DFT results

Y₅AgCu₂ (I4/mcm), neutral Cu-on-Y antisite (Cu_Y) (12-fold site), cell size N_atoms = 32
functional: r²SCAN
N(E) within ~0.4 eV of EF: 1.070 states/eV per atom

Ti₄WCo₃ (P4/mmm)
functional: r²SCAN
N(E) within ~0.4 eV of EF: 0.965 states/eV per atom

SrCuGa₂Al (I-4m2), Cd incorporated on the Ga sublattice (Cd_Ga), 1 of 10 replaced
functional: optB88-vdW
N(E) within ~0.4 eV of EF: 0.368 states/eV per atom

Ca₂Cu₃Ge (P6₃/mmc)
functional: GGA-PBEsol
N(E) within ~0.4 eV of EF: 0.404 states/eV per atom